Calculated properties

[r2SCAN+U+rVV10] tetragonal CuAgTl2Cl6 (I4/mmm): average net Bader charge per Tl atom = 0.80 e, average net Bader charge per Ag atom = 0.83 e, average net Bader charge per Cu atom = 0.94 e, average net Bader charge per Cl atom = -0.56 e
[DFT-r2SCAN] NaInGe (F-43m): average net Bader charge per Na atom = 0.81 e, average net Bader charge per In atom = 0.20 e, average net Bader charge per Ge atom = -1.01 e
[DFT-r2SCAN] orthorhombic Nb2CoLaN4 (Cmcm): average net Bader charge per La atom = 1.78 e, average net Bader charge per Co atom = 0.53 e, average net Bader charge per Nb atom = 2.10 e, average net Bader charge per N atom = -1.63 e
[DFT-r2SCAN] tetragonal Zn2CuRh (P4/mmm): average net Bader charge per Rh atom = -0.59 e, average net Bader charge per Cu atom = -0.04 e, average net Bader charge per Zn atom = 0.31 e
[DFT-r2SCAN] tetragonal Zn12Sr (I4/mmm): average net Bader charge per Sr atom = 1.29 e, average net Bader charge per Zn atom = -0.11 e
[DFT-r2SCAN] monoclinic InHf4N (P2/m): average net Bader charge per Hf atom = 0.74 e, average net Bader charge per In atom = -0.94 e, average net Bader charge per N atom = -2.03 e
[DFT-r2SCAN] CsB3S5 (P212121): average net Bader charge per Cs atom = 0.87 e, average net Bader charge per B atom = 1.71 e, average net Bader charge per S atom = -1.20 e
[r2SCAN+rVV10] K3LiMg2Cl8 (P-3m1): average net Bader charge per K atom = 0.89 e, average net Bader charge per Li atom = 0.92 e, average net Bader charge per Mg atom = 1.72 e, average net Bader charge per Cl atom = -0.88 e
[DFT-r2SCAN] orthorhombic ZnSrOTe (P212121): average net Bader charge per Sr atom = 1.54 e, average net Bader charge per Zn atom = 0.94 e, average net Bader charge per O atom = -1.38 e, average net Bader charge per Te atom = -1.10 e
[DFT-r2SCAN] Ta3GeC2 (P63/mmc): average net Bader charge per Ta atom = 1.62 e, average net Bader charge per Ge atom = -0.89 e, average net Bader charge per C atom = -1.99 e
[DFT-r2SCAN] hexagonal AlInPd2Ti2 (P-6m2): average net Bader charge per Ti atom = 1.18 e, average net Bader charge per Pd atom = -1.69 e, average net Bader charge per In atom = 0.03 e, average net Bader charge per Al atom = 0.99 e
[r2SCAN+rVV10] HgPdS2 (C2/c): average net Bader charge per Hg atom = 0.53 e, average net Bader charge per Pd atom = 0.34 e, average net Bader charge per S atom = -0.44 e
[DFT-r2SCAN] tetragonal PtYCa2Sr (P4/mmm): average net Bader charge per Sr atom = 0.77 e, average net Bader charge per Ca atom = 1.20 e, average net Bader charge per Y atom = 0.24 e, average net Bader charge per Pt atom = -3.41 e
[r2SCAN+U] monoclinic Cr2FeBi3O12 (C2/c): average net Bader charge per Bi atom = 2.07 e, average net Bader charge per Fe atom = 1.89 e, average net Bader charge per Cr atom = 2.21 e, average net Bader charge per O atom = -1.04 e
[r2SCAN+rVV10] C12H12O6P2Pb (C2/c): average net Bader charge per Pb atom = 1.57 e, average net Bader charge per H atom = 0.17 e, average net Bader charge per C atom = -0.15 e, average net Bader charge per P atom = 3.68 e, average net Bader charge per O atom = -1.52 e
[r2SCAN+U] orthorhombic AlCuCsF6 (Pnma): average net Bader charge per Cs atom = 0.94 e, average net Bader charge per Cu atom = 1.48 e, average net Bader charge per Al atom = 2.64 e, average net Bader charge per F atom = -0.84 e